{"formula": "RbErO2", "sg": "R-3m", "xc": "r²SCAN", "formation energy [eV/atom]": -3.01}
{"formula": "MnFe2O4", "sg": "Cm", "lab value": "MnFe2O4 (spinel, Fd-3m): formation enthalpy = -292.8 kcal/mol (298 K, galvanic cell EMF)", "xc": "r²SCAN", "formation energy [eV/atom]": -1.78}
{"formula": "MgAl2S4", "sg": "I-42d", "xc": "r²SCAN", "formation energy [eV/atom]": -1.34}
{"formula": "CaNi2Sn2", "sg": "P4/nmm", "xc": "r²SCAN", "formation energy [eV/atom]": -0.40}
{"formula": "K2NaAgF6", "sg": "Fm-3m", "xc": "HSE06", "formation energy [eV/atom]": -2.17}
{"formula": "K2CrReO6", "sg": "R3", "xc": "r2SCAN+U", "formation energy [eV/atom]": -2.07}
{"formula": "MnInGaS4", "sg": "P3m1", "xc": "r²SCAN", "formation energy [eV/atom]": -0.81}
{"formula": "MnCrO3(OH)", "sg": "Pc", "xc": "r2SCAN+U", "formation energy [eV/atom]": -1.88}
{"formula": "YPd", "sg": "Pm-3m", "lab value": "YPd (phase not stated): formation enthalpy = -190 kJ/mol (298 K, high temperature calorimetry)", "xc": "r²SCAN", "formation energy [eV/atom]": -0.89}
{"formula": "MnAlSb2O6", "sg": "P1", "xc": "r2SCAN+rVV10", "formation energy [eV/atom]": -2.07}
{"formula": "Ni2(BO3)(CO3)", "sg": "P-1", "xc": "r²SCAN", "formation energy [eV/atom]": -1.58}
{"formula": "Na3ScO2(N3)2", "sg": "C2/m", "xc": "r²SCAN", "formation energy [eV/atom]": -1.10}
{"formula": "EuZrN2", "sg": "R-3m", "xc": "r²SCAN", "formation energy [eV/atom]": -1.73}
{"formula": "YCrB4", "sg": "Cmmm", "case": "without spin polarization", "xc": "r²SCAN", "formation energy [eV/atom]": -0.65}
{"formula": "FrRbAl2F8", "sg": "P4/mmm", "xc": "r²SCAN", "formation energy [eV/atom]": -3.59}
{"formula": "Mn3Fe5As4", "sg": "Pm", "xc": "r²SCAN", "formation energy [eV/atom]": -0.16}